Calculated properties

Compound; Symmetry; Case; Functional; Remark; Static dielectric constant ε_0
orthorhombic BeHF; I212121, orthorhombic; (100) biaxial strain, ε = -3%; r²SCAN; -; 3.6
tetragonal CsK4CuO2Se; P4/mmm, tetragonal; ε_[001] = -1.5%, uniaxial; r²SCAN; -; 7.9
tetragonal NaHI2; I4/mcm, tetragonal; -; r²SCAN; -; 26.7
NbPO5; P4/nmm; -; GGA-PBEsol; -; 12.1
CaPdO3; P6322; -; r²SCAN; -; 10.2
Cu2ZnZrSe4; I-42m; +1.5% shear strain between [001] and [100]; r²SCAN; doubtful; 11.9
monoclinic KLaTi2O6; C2/m, monoclinic; -; r²SCAN; -; 16.9
tetragonal KNa4CuO2Se; P4/mmm, tetragonal; ε_[001] = +1.5%, uniaxial; GGA-PBEsol; -; 8.4